At the TPSS level, half-Heusler MnCoTe shows a net magnetic moment of 1.33 μB per atom.
According to DFT (LDA), MnFe<sub>2</sub>Co<sub>3</sub> (P4/mmm, tetragonal) has a net magnetic moment of 2.31 μB per atom.